Computed values

At the HSE12 level, Ag₂CdSiTe₄ (No. 121) shows a computed minimum direct band gap of 1.399 eV.
According to MS-PBEl, RbLiCdO2 (P3m1) (remark: doubtful: the cell isn't fully relaxed) has a computed minimum direct band gap of 1.516 eV.